{"formula": "Co2VNbSi2", "sg": "P-4m2, no. 115", "xc": "r2SCAN", "incompressibility [GPa]": 206}
{"formula": "MgSr2O2Te", "sg": "P4/mmm, no. 123", "xc": "r2SCAN+rVV10", "magnetic moment per atom [μ_B/atom]": 0.00}
{"formula": "ZnCu2Ir(111) surface", "sg": "P4/mmm, no. 123", "xc": "BEEF-vdW, on RPBE's structures", "O adsorption energy (BEEF-vdW) [eV]": 0.41, "E_ads of CO (BEEF-vdW) [eV]": -2.33, "BEEF-vdW adsorption energy of O relative to that of CO [eV]": 2.74}
{"formula": "CrNbMo2O10", "sg": "Pmn21", "xc": "r2SCAN+U", "calculated bandgap [eV]": 2.62}